Simulation summary

At the rev-vdW-DF2 level, CH2CH* + O* → CH2C* + OH* on Ir(111) shows a breaking C-H bond distance at the TS of 1.35 Å, a dTS(H-O), forming bond of 1.31 Å, a rigid-slab imaginary frequency at the first-order saddle point, given as a positive number of 1544 1/cm, a q_Bader(ads) at the TS of -0.87 e and a ΔZPE‡ (forward) of -0.15 eV.

According to rev-vdW-DF2, the reaction Ru(cymene)(chd)* + O* → Ru(cyclo[C(C(CH3)2)CHCHC(CH3)CHCH])(chd)* + OH* on Ru(10-11) (chd: 1,3-cyclohexadiene, cymene: p-cymene) has a breaking C-H bond distance at the TS of 1.43 Å, a dTS(H-O), forming bond of 1.29 Å, a rigid-slab imaginary frequency at the first-order saddle point, given as a positive number of 1487 1/cm, a q_Bader(ads) at the TS of -0.86 e and a ΔZPE‡ (forward) of -0.10 eV.

At the rev-vdW-DF2 level, the reaction RhCp(CO)2* → Rh(cyclo[CCHCHCHCH])(CO)2* + H* on Rh(111) precovered with 1.9 (Cp) per nm² (cell cross-section 1.57 nm^2) shows a breaking C-H bond distance at the TS of 1.54 Å, a rigid-slab imaginary frequency at the first-order saddle point, given as a positive number of 770 1/cm, a q_Bader(ads) at the TS of -0.54 e and a ΔZPE‡ (forward) of -0.17 eV.

According to rev-vdW-DF2, CH2CH(CH)O* → CH2CH(C)O* + H* on Mo(111) has a breaking C-H bond distance at the TS of 1.56 Å, a rigid-slab imaginary frequency at the first-order saddle point, given as a positive number of 911 1/cm, a q_Bader(ads) at the TS of -2.07 e and a ΔZPE‡ (forward) of -0.13 eV.